Computed values

Q: What does ωB97M-V//ωB97X-D3(BJ) give for the gas-phase dissociation SnH(NMe2)⁺ → SnH + NMe2⁺ (rearranged) (remark: not checked against measurements)?
A: The dissociation energy at 0 K is 0.67 eV.